Calculated properties

* Cu2CdGeTe3Se (Cm), (221) surface: r²SCAN semilocal IP 4.90 eV, CBM depth below vacuum (semi-local functional) 4.73 eV
* TlDyS2 (#166), (10-14) surface: r2SCAN+rVV10 (remark: 4f levels left out) semilocal IP 4.36 eV, CBM depth below vacuum (semi-local functional) 2.64 eV
* Sr3In2P4 (#58), (001) surface, atoms: as cut: r2SCAN+rVV10 semilocal IP 3.95 eV, CBM depth below vacuum (semi-local functional) 2.97 eV
* MgMnF5 (#15), (001) surface: r2SCAN+rVV10 (remark: the crystal distorts in a learned potential) semilocal IP 7.37 eV, CBM depth below vacuum (semi-local functional) 6.63 eV
* C40 chromium disilicide (#180), (0001) surface, atoms: as cut: r2SCAN+rVV10 semilocal IP 4.13 eV, CBM depth below vacuum (semi-local functional) 3.55 eV
* Ni2Mn3O8 (C2/m), (110) surface: r2SCAN+U+rVV10 semilocal IP 6.84 eV, CBM depth below vacuum (semi-local functional) 5.00 eV
* Li2HgSiO4 (#31), (010) surface: r2SCAN+rVV10 semilocal IP 6.03 eV, CBM depth below vacuum (semi-local functional) 4.10 eV
* CsTmHgS3 (#63), (130) surface: r2SCAN+rVV10 (remark: 4f levels left out) semilocal IP 5.09 eV, CBM depth below vacuum (semi-local functional) 2.65 eV
* rock salt rubidium bromide, (100) surface: r2SCAN+rVV10 semilocal IP 6.16 eV, CBM depth below vacuum (semi-local functional) 1.30 eV
* MgHgSn2P4 (#82), (110) surface: r2SCAN+rVV10 semilocal IP 5.47 eV, CBM depth below vacuum (semi-local functional) 4.48 eV
* Cu3VTe3Se (#160), (11-20) surface, against: InP: r2SCAN+rVV10 semilocal IP 4.37 eV, CBM depth below vacuum (semi-local functional) 3.74 eV
* geikielite (MgTiO3) (R-3), (0001) surface: r²SCAN semilocal IP 6.04 eV, CBM depth below vacuum (semi-local functional) 1.99 eV